Computed values

Within r²SCAN, an O atom (bonded to 2 In and 1 Ga; 3.20 Å from the defect) at an O vacancy (charge 0; the missing O was bonded to 2 In and 2 Zn; nearest metals In at 1.8 Å, In at 2.2 Å, Zn at 2.4 Å, Zn at 3.0 Å and Zn at 3.4 Å) in amorphous indium gallium zinc oxide with an atomic ratio of In:Ga:Zn = 1:1:4 (remark: such values missed their lab check; a learned potential made the glass; it may ionize in a larger cell) is found to have a ¹⁷O quadrupole coupling constant (C_Q) of 4.56 MHz and an electric-field-gradient (EFG) asymmetry η of 0.37.
missing O atom near the interface of amorphous Al2O3 with amorphous InGaZn4O7 (interface 2, depth 3.8 Å into a-InGaZn4O7, CN(Ga) = 1, CN(In) = 1, CN(Zn) = 1) was studied in HSE (remark: one site in one model; the glass itself may hold the carrier; the defect moves or rebonds away from this site; a nearby site is lower; a lower state of another sort isn't counted; not converged with the cell's size; a lower structure may be missing; this method missed its lab check), where its ε(+2/0) − E_VBM, a-InGaZn4O7 equals 1.76 eV, its depth of the (+2/0) defect level below the conduction band edge of amorphous InGaZn4O7 equals 0.71 eV, its ε(+2/0) − E_VBM, a-Al2O3 equals 1.97 eV and its depth of the (+2/0) defect level below the conduction band edge of amorphous Al2O3 equals 3.47 eV.
one Ar atom on free-standing monolayer 1H-MoS2 with one S vacancy in the upper face was studied in r²SCAN+rVV10 (remark: r2SCAN+rVV10 missed its lab check on the few such cases measured), where its adsorption energy (in its physisorption well on the upper side, negative if bound) equals -0.151 eV.
Within r²SCAN+rVV10, 4H-SiC(0001), with one H on each top Si atom, after adsorbing 4.1 HCl per nm² (lateral cell area of 0.98 nm²) (remark: a rebuilt layer, which a real surface needn't reach; from a provisional projection; on the hexagonally stacked one of this polytype's two terraces) is found to have an average ICOHP of the intact Si–C back bonds before surface modification (lifted surface Si bonded to 2 added Cl) of -7.03 eV and a mean ICOHP per surviving Si–C back bond on the modified surface (lifted surface Si bonded to 2 of the added Cl atoms) of -7.03 eV.
gaseous ScCl2 (name: scandium dichloride) was studied in ωB97M-V//ωB97X-D3(BJ) (remark: not a one-electron transition, so may not be a spectrum's first strong band), where its anion energy change on optimisation from the neutral molecule's geometry equals 0.00 eV.
Within LAK on r²SCAN geometries, an In atom (bonded to 6 O; 3.76 Å from the defect) at an O vacancy holding one H (charge +1; as H on metal; the missing O was bonded to 1 In, 1 Ga and 1 Zn; nearest metals Zn at 1.7 Å, In at 2.1 Å, Ga at 2.5 Å, Ga at 3.0 Å and Zn at 3.6 Å) in amorphous indium gallium zinc oxide with an atomic ratio of In:Ga:Zn = 2:1:1 (remark: such values missed their lab check, which had only other elements; a learned potential made the glass; includes a lasting rearrangement of the glass) is found to have a ¹¹⁵In nuclear quadrupole coupling constant (C_Q) of -204 MHz.
gaseous CHF2I⁺ (doublet, cation of: difluoroiodomethane) was studied in ωB97X-D3(BJ), where its unpaired spin population on each fluorine from Hirshfeld analysis equals 0.00 and its I Hirshfeld spin population equals 1.00.
Within r²SCAN + defect scattering theory, C_Si in orthorhombic TiSi2 (titanium disilicide) in Cmcm (4c Si position, closest atom Si at 2.51 Å) (remark: not checked against measurements; another form has nearly the same energy) is found to have a Δρ0,avg/c in the dilute limit of 17.8 μΩ cm per at.%, a Δρ0,a/c in the dilute limit of 9.87 μΩ cm per at.%, a Δρ0,b/c in the dilute limit of 34.1 μΩ cm per at.% and a dilute-limit defect resistivity per at.% for current along c of 9.27 μΩ cm per at.%.
t-phase HfO2 (space group P42/nmc) with 75 cation% Zr (zero stress, one Zr24Hf8O64 special quasirandom structure (SQS)) was studied in r²SCAN (remark: the same calculation in r2SCAN+rVV10 missed its lab check), where its average clamped static dielectric constant equals 65.1, its smallest principal component of the clamped static dielectric tensor equals 17.7, its intermediate principal low-frequency dielectric constant at constant strain, ionic plus electronic equals 87.2 and its largest principal low-frequency dielectric constant, clamped (fixed strain) equals 90.2.
The reaction Ru(EtCp)2 → C14H17Ru* + H* (by C-H scission; Ru(EtCp)2 = bis(ethylcyclopentadienyl)ruthenium) at a full inhibitor layer of 3-hexyne (bound by hexyne → C6H9* + ½ H2; 2.7 per nm²) on bare Cu(111) (1.48 nm² cell, gas at 10 Pa) was studied in transition-state theory on rev-vdW-DF2//r²SCAN+rVV10 (remark: not checked against measurements; an unconfirmed saddle; assumes that the H is carried off; the inhibitors move aside, over an unknown barrier; with estimated vibrations), where its log10(r_net / s⁻¹) per site at 150 °C, competing reactions neglected equals -14.5, its log10(r_net / s⁻¹) per site at 250 °C, competing reactions neglected equals -11.8 and its log10(r_net / s⁻¹) per site at 350 °C, competing reactions neglected equals -10.0.
Within PBE0-D3(BJ)//ωB97X-D3(BJ), the process CCl2Br(g) + e⁻ → CCl2(g) + Br⁺(g) + 2e⁻ (remark: not checked against measurements) is found to have a thermochemical threshold Eth(0 K) of 14.21 eV.
Within PBEsol + Boltzmann transport with a constant mean free path, tetragonal lanthanum rhodium silicide LaRh2Si2 in I4/mmm (structure optimized with r2SCAN) (remark: not checked against measurements) is found to have a Δρ⊥/ρ0 (orbital, averaged over three axes, Bλ = 100 T·nm) of 0.86 %, a Δρ⊥/ρ0 (orbital, averaged over three axes, Bλ = 1000 T·nm) of 28 %, an orbital Δρ/ρ (B ∥ I, three-axis average, Bℓ = 100 T nm) of 0.34 % and an orbital Δρ/ρ (B ∥ I, three-axis average, Bℓ = 1000 T nm) of 12 %.